First-principles data

Formula; System; Theory; Remark; ⁷¹Ga QCC (C_Q) [MHz]
amorphous oxide with a metal composition of In:Ga:Zn = 1:1:2; Ga atom (bonded to 4 O at 1.79 to 1.94 Å), non-defective cell, melt-quench realization 6; LAK on r2SCAN geometries; "such values missed their lab check; a learned potential made the glass; the sign means little, as η is near 1"; 14.1